Calculations on a surface Ti atom (bonded to H and 8 Si, and to C and Ga of the adsorbate; 0.1 Å above the adsorbate-free surface's top heavy atom) beside intact adsorbed GaMe3 on pristine C54 TiSi₂(001) (θ = 0.64 nm⁻²) with RPBE ΔSCF on r²SCAN+rVV10 geometries (remark: its lab check passed, but had no case like this; the thin slab distorts; the surface is metastable, as it has a lower form; at best metastable, as a reacted form is lower) yield an EB(Ti 2p3/2) − EB(substrate Ti 2p3/2) of 0.62 eV.
Calculations on a surface Ti atom (bonded to 5 N, and to N of the adsorbate; level with the adsorbate-free surface's top heavy atom; one of 2 alike) beside the adsorbed product of the step HfCp(NMe2)3 → Hf(C5H5)(NMe2)2* + NMe2* on bare, unpassivated (100) TiN (θ = 0.86 nm⁻²) with PBEsol ΔSCF on r²SCAN+rVV10 geometries (remark: its lab check passed, but had no case like this; the program warned about the relaxation's electronic state; the product may have lower forms) yield an EB(Ti 2p3/2) − EB(substrate Ti 2p3/2) of -0.03 eV.
With PBEsol ΔSCF on r²SCAN+rVV10 geometries, we obtain for a surface Ti atom (bonded to 5 O and Cl; 2.5 Å below the surface's top heavy atom; one of 7 alike) of chlorinated rutile TiO2(110), with 2.6 terminal Cl and 2.6 bridging Cl per nm² (remark: its lab check passed, but had no case like this; the substrate's Ti line converged slowly; less sure for a transition metal in a compound) an EB(Ti 2p3/2) − EB(substrate Ti 2p3/2) of -0.13 eV.